Calculated properties

formula & space group & system & theory & remark & result \\
\hline
amorphous indium zinc oxide with an atomic In:Zn ratio of 1:3 & - & In atom (neighbours O at 2.11, 2.11, 2.16, 2.20, 2.31 and 2.55 Å; nearest metal Zn at 3.01 Å), quenched sample no. 7, free of defects & r²SCAN ΔSCF & not checked against measurements; a learned potential made the glass & In 3d binding energy relative to the average for indium in the defect-free film 0.42 eV \\
reactant complex of the gas-phase reaction Hf(CH3O)(MeCp)2(CH3) + B(OH)(OSiH3)2 → Hf(OB(OSiH3)2)(CH3O)(MeCp)2 + CH4 & - & singlet; second reactant: a molecular model of boron's hydroxyl; surface modeled: silica & r²SCAN-D4//ωB97X-D3(BJ) & not checked against measurements & enthalpy relative to the separated reactants at 298 K -61.8 kJ/mol \\
free monolayer of h-BN & - & one impact of a neutral 5 eV H atom, incident along the normal, on a line that passes 0.71 Å from B at the top and 0.73 Å from N at the top, slab at 0 K & r²SCAN molecular dynamics & not checked against measurements; one trajectory, not a mean & kinetic energy of the scattered H 3.38 eV; H energy retention on reflection 67.6 %; H reflection angle (from the surface normal) 9 deg; angle between the incident and final velocities of the scattered H 171 deg \\
NV$_{2}$ & P-31m & Si$_{i}$ diffusion & optB86b-vdW on r²SCAN geometries & not checked against measurements & in-plane migration barrier, (001) plane 1.94 eV; migration barrier in all three dimensions 2.66 eV; solution energy at the highest saddle point, relative to bulk Si 5.90 eV \\
reactant complex of the gas-phase protolysis TaH3Cp2 + HCOOH → TaH2(HCOO)Cp2 + H2 & - & spin-zero state & ωB97X-D3(BJ) & - & ΔS(298 K, 1 bar) relative to separated reactants -153.5 J/(mol K); Hirshfeld charge of the first reactant fragment 0.06 e \\
hydroxylated m-HfO$_{2}$(-111) with 2.3 terminal and 2.3 bridging OH groups per nm² & - & band of the Hf-O stretch of OH bonded to Hf and In (mixed with the symmetric In-C stretch of CH3 bonded to In; In-O stretch of OH bonded to Hf and In; one mode per cell) at the reacting site after the step O-H* + InMe3 → O-InMe2* + CH4, 1.3 nm² per periodic cell & r²SCAN+rVV10 & such values missed their lab check in r2SCAN+rVV10; noisy force constants; the product may have lower forms; less sure, as it couples to atoms that were held & wave number (harmonic) 486 cm⁻¹ \\
4H-CSi & P6$_{3}$mc & gallium-arsenic pair (Ga$_{Si}$–As$_{Si}$), ground-state structure at each charge state q & r²SCAN & not checked against measurements & relaxation volume in charge state 0 6.2 Å^3; slope of the defect formation energy versus biaxial strain in the (001) plane (tensile positive) for charge state 0 -160 meV/%; rate of change of the formation energy with uniaxial-stress tensile strain along [100], q = 0, lowest value over orientations -66 meV/%; strain sensitivity of the defect formation energy under [100] uniaxial tensile stress, signed maximum over orientations (q = 0) -63 meV/% \\
intergranular diffusion of Mn along the Σ5 (210)[001] symmetrical tilt boundary in fcc Rh & - & - & RPBE & the same calculation in r2SCAN missed its lab check & ΔE for moving the solute from its most stable bulk Rh site to the segregation site (negative = downhill) -0.09 eV \\
sapphire (Al$_{2}$O$_{3}$) & - & hafnium-calcium pair (Hf$_{Al}$–Ca$_{Al}$), charge -2, atom: Hf with 6 O at 2.03 to 2.20 Å and 1 Al at 2.57 Å, part of the defect & PBEsol ΔSCF on r²SCAN geometries & such values missed their lab check, which had only other elements; the frozen core may make Hf's shifts 10 to 20% too large & ΔE$_{B}$(Hf 4f) relative to Hf_Al (q = +1) -3.51 eV \\
ordered In$_{0.25}$Al$_{0.75}$P & P-43m & hafnium-on-indium substitution (Hf$_{In}$), chemically ordered alloy & HSE06 & spin-orbit coupling matters here, and is left out; less sure for a partly filled d or f shell; the host's gap may be too narrow; this method missed its lab check & trap level E$_{t}$ − E$_{v}$ (1+/0) 1.99 eV; trap depth E$_{c}$ − E$_{t}$ (1+/0) 0.41 eV \\
amorphous indium zinc oxide with an atomic In:Zn ratio of 1:2 & - & H atom (neighbours Zn at 1.61 Å (which has 3 O), Zn at 1.87 Å (4 O); nearest O at 2.53 and 2.53 Å) at an O vacancy with one H 2.4 Å away (charge -1; as H on metal; the missing O was bonded to 2 In and 2 Zn; the metals nearest to the vacant site are In at 1.8 Å, Zn at 2.2 Å, In at 2.4 Å, Zn at 2.4 Å and Zn at 3.5 Å) & LAK on r²SCAN geometries & such values missed their lab check, which had only other elements; a learned potential made the glass; it may ionize in a larger cell; metals trap two of the electrons, and in HSE06 such forms are almost never as stable as charge +1 & nuclear quadrupole coupling constant C_Q of ²H 0.062 MHz; electric field gradient asymmetry parameter 0.24 \\
Y on the Al site of an amorphous Al$_{2}$O$_{3}$ film stacked between Ru(0001) electrodes & - & d = 2.4 Å from the electrode's outermost plane, interface 1, 3 O + 2 Ru coordination, 10.5×10¹³ cm^-2 & r²SCAN & one site in one model & number of electrons the electrode gains from the defect, from Bader analysis 0.05; distance from the Y atom to its nearest bonded neighbour, O 2.060 Å; q$_{B}$(Y), the net Bader charge 2.02 e \\
HfSiO4 & I41/amd & La on Hf's site next to P on Si's site, charge -2, atom: Si with 4 O at 1.67 to 1.71 Å and 1 P at 2.30 Å, 2.3 Å from the defect & r²SCAN ΔSCF & such values missed their lab check; the frozen core may make Si's shifts 10 to 20% too large & Si 2p core-electron binding energy shift (ΔCEBE) relative to the pristine lattice -0.82 eV; initial-state component of the silicon 2p XPS chemical shift, referenced to the defect-free host -0.48 eV; final-state contribution to the Si 2p core-level shift relative to the perfect crystal -0.34 eV \\
alpha-AlF3 & R-3c & Nb on Al's site, in the growth that favours it most, with chemical potentials relative to the elements of -1.12 eV for Nb and -4.14 eV for Al & r²SCAN with HSE06 band edges & not checked against measurements & ΔE$_{f}$(q = +1) with the Fermi energy at the VBM -4.63 eV; ΔE$_{f}$(q = 0) with the Fermi energy at the VBM 1.41 eV; ΔE$_{f}$(q = -1) with the Fermi energy at the VBM 10.13 eV; ΔE$_{f}$(q = -2) with the Fermi energy at the VBM 21.00 eV; ΔH$_{f}$ (E$_{F}$ = E$_{VBM}$ + E$_{g}$/2) 0.63 eV \\
H_i in a-In-W-O (In:W = 5:1) & - & E$_{F}$ at CBM, ½H$_{2}$ as reference state, 165-atom structure no. 6 & HSE06 (relaxed in HSE06) & a learned potential made the glass; not checked against measurements; includes a lasting rearrangement of the glass & defect formation energy at the lowest-energy site (q = -1, OH beside two trapped electrons) -0.34 eV \\
the aqueous cleavage of the Si-O bond of Si(OH)2-O in the ring Si(OH)2O(SiH2O)3 (a cluster model of SiO2) by H2PO4⁻ & - & 3 further explicit waters, etchant at 1 mol/L, associative path & LC-ωPBE-D3(BJ)/SMD//B3LYP-D4 & this method missed its lab check; in ωB97M-V/SMD it lies below a neighboring minimum, so is no barrier from that side & relative Gibbs energy of TS3 (Si-O scission, 25 °C, separated reactants = 0) 63.0 kJ/mol \\
phosphorus-doped CdTe (F-43m) with a dopant concentration of 9.0×10²⁰ atoms/cm³ (6.25% of the tellurium replaced) & - & periodic dopant array, charge state q = 0, cell fixed to the undoped r2SCAN+rVV10 lattice, no SOC & HSE06 on r²SCAN geometries & not checked against measurements & energy difference between the valence band edge and the Fermi level (E$_{v}$ − E$_{F}$) 0.196 eV; depth of the Fermi level below the CBM 1.660 eV \\
amorphous In$_{2}$O$_{3}$ (a-In$_{2}$O$_{3}$) & - & In atom (bonded to 5 O at 2.10 to 2.20 Å), quenched sample no. 7, free of defects & r²SCAN with semicore states & such values missed their lab check, which had only other elements; a learned potential made the glass & ¹¹⁵In quadrupolar coupling constant C_Q 162 MHz \\
MFM capacitor at 0 V (ferroelectric: tetragonal P4mm PbZr$_{0.5}$Ti$_{0.5}$O$_{3}$ (001), both electrodes: Rh (001)) & - & 16 cation planes thick, ending in (Zr,Ti)O2 below and PbO above, ordered alloy, fcc Rh strained to fit the film, single domain & PBEsol on r²SCAN+rVV10 geometries & not checked against measurements; the electrode is strained by up to 6.0%; an interface reacted; such voltages were far off in lab checks, mostly with the wrong sign & built-in potential V$_{bi}$ (n-type Schottky barrier at the top electrode minus that at the bottom, at D = 0) 0.11 V \\
reaction Pt(PF$_{3}$)* → Pt* + PF$_{3}$* on Si-terminated PtSi(011) (axes b < a < c) precovered with 10.1 Si per nm² & - & slab cell with a surface area of 1.58 nm² & rev-vdW-DF2 & this method missed its lab check on clean surfaces' barriers; the saddle has no imaginary mode on a rigid slab; it binds differently on the clean surface & ΔE$_{TS}$ relative to the clean surface (gas-phase reference for both) -0.94 eV \\
the gas-phase protolysis In(CH3)(OH)2 + H2O → In(OH)3 + CH4 & - & - & transition-state theory with Eckart tunneling on ωB97M-V//ωB97X-D3(BJ) & this method missed its lab check on rates & log10 of the per-collision reaction probability at 100 °C in the high-pressure limit -14.9; log10 of the per-collision reaction probability at 200 °C in the high-pressure limit -12.8; log10 of the per-collision reaction probability at 300 °C in the high-pressure limit -11.3; log10 of the per-collision reaction probability at 400 °C in the high-pressure limit -10.2 \\
an O vacancy with added N near the interface of amorphous SiO2 on amorphous InGaZnO4 & - & 3.1 Å into the amorphous InGaZnO4 from interface 2 & HISS & one site in one model; a metastable level in HSE06; the glass itself may hold the carrier; the passivant doesn't stay bonded at the defect; the defect moves or rebonds away from this site; includes a wider rearrangement of the stack; an unsure charge correction; its depth differs with its charge; the same calculation in HSE06 missed its lab check & (+5/+4) charge transition level above the a-InGaZnO$_{4}$ VBM 2.66 eV \\
O adsorbed on clean Ta(110), coverage 19.6 nm⁻² & - & reaction 1/2 O2(g) → O(surface), 0.92 nm² slab cell & r²SCAN+rVV10 & this method missed its lab check; a rebuilt layer, which a real surface needn't reach & mean reaction energy between zero coverage and this coverage -4.89 eV; average ΔE of reaction over the coverage range from 13.0 per nm² to the present coverage -4.72 eV \\
MgO & - & sodium-gallium pair (Na$_{Mg}$–Ga$_{Mg}$), charge -1, spin 1/2, about C2v symmetry, nucleus: Mg with 6 O at 2.05 to 2.11 Å, 4.24 Å from the atom with the most spin, mean of 2 alike & DD-PBE0 on HSE06 geometries & this charge is never the stable one; the isotropic part lacks core polarization & isotropic part of the ²⁵Mg hyperfine tensor -6.52 MHz; axial component b of the ²⁵Mg hyperfine tensor (A$_{∥}$ = A$_{iso}$ + 2b) -0.33 MHz \\
Si$_{2}$Ti & Fddd & Cd$_{i}$ diffusion, lattice constants ordered as a < b < c & PBEsol on r²SCAN geometries & not checked against measurements & diffusion barrier along [100] 0.86 eV; migration barrier in all three dimensions 1.09 eV; solution energy at the highest saddle point, relative to bulk Cd 5.36 eV \\
regular Si-Si bond with 2 added H in the interfacial region of Si$_{4}$O$_{5}$N$_{2}$ on Si(001) & - & 0.1 angstroms inside the Si$_{4}$O$_{5}$N$_{2}$ (amorphous) from interface 2 & HSE06 & one site in one model; a lower state of another sort isn't counted; not checked against measurements & reaction energy ΔE for passivation with a reservoir of H$_{2}$ molecules (Fermi level in the middle of the silicon band gap, negative when exothermic) 0.61 eV \\
isolated Hf⁰–Tl⁰ atom pair & - & lowest state found, head-on (180° c.m. scattering), c.m. energies & scalar-relativistic MP2 & not checked against measurements; lacks spin-orbit coupling, which matters here; less sure, as one determinant describes the pair poorly & r$_{min}$ at 30 eV 1.571 Å \\
AlClF adsorbed on Al-terminated Ni2Al3(10-11) & - & - & rev-vdW-DF2 & - & shortest bond from adsorbate Al to surface Al 2.60 Å; nearest surface Al distance from adsorbate F 1.86 Å; intramolecular Al–Cl bond length of the adsorbed species 2.12 Å; intramolecular Al–F bond length of the adsorbed species 1.87 Å \\
C interstitial near the nitrided SiO$_{2}$/4H-SiC interface on the polar faces & - & 2.2 Å into the amorphous SiO2 from interface 2, the C face, (000-1), of 4H-SiC against nitrided SiO2, bonded to 1 O + 1 Si at charge +2, bonded to 1 O + 2 Si at charge -2, Fermi level at the VBM of 4H-SiC, against graphite & r²SCAN & one site in one model; includes a wider rearrangement of the stack; not converged with the cell's size; not checked against measurements & ΔH$_{f}$ (q = +2) 3.09 eV \\
thermal ALD of NiSi on the nickel/silicon-terminated (111) face of NiSi with (TMEDA)NiCl$_{2}$ in the first half-cycle and SiH$_{2}$I$_{2}$ in the second & - & doses: 10 Pa for 2 s then 100 Pa for 10 s, with 5 s purges, tmeda: tetramethylethylenediamine & a mean-field microkinetic model on RPBE//rev-vdW-DF2 (worse than guessing on published processes) & this model missed its lab check; growth from the precursor alone may be false; the model has no sink for the precursor's carbon, so any that stays limits growth; some by-products' volatility is assumed; the precursor may be bound too weakly, as this method favours another spin; self-limited growth, off the film's composition & net Ni GPC at 400 °C 1.8 atoms/nm²; net Si GPC at 400 °C 0.88 atoms/nm² \\
NiAl & Pm-3m & I migration by the interstitial mechanism, at rest I takes a site of Al and pushes that atom out, under 1 bar of I2, as if the solution stayed dilute and no compound formed & RPBE + harmonic transition-state theory on rescaled r²SCAN geometries and vibrations & not checked against measurements; the lowest interstitial has a host atom off its site, which may take a high barrier to reach; the small cell strains the interstitial, raising its energy; the small cell strains the saddle, raising its energy; one saddle of the network is mostly a move of host atoms, with an assumed prefactor; reaching this path from the most stable site may cost more & log10 permeability in atoms/(m·s) at 100 °C -113.4; log10 permeability in atoms/(m·s) at 400 °C -55.0; log10 permeability in atoms/(m·s) at 800 °C -27.9 \\
amorphous indium zinc oxide with an atomic In:Zn ratio of 5:1 & - & O atom (bonded to 4 In; 3.72 Å from the defect) at an O vacancy holding one H (charge +1; as H on metal; the missing O was bonded to 4 In; nearest metals In at 2.0 Å, In at 2.3 Å, In at 2.5 Å, In at 2.9 Å and Zn at 3.4 Å) & r²SCAN & not checked against measurements; a learned potential made the glass; without the cell's charged background, about 0.2 eV higher per unit of positive charge; with the core hole its sign may differ & initial-state O 1s core-level shift (CLS) from the mean O binding energy in the defect-free film 0.25 eV; initial-state oxygen 1s core-electron binding energy minus that of the same atom without the defect 0.09 eV \\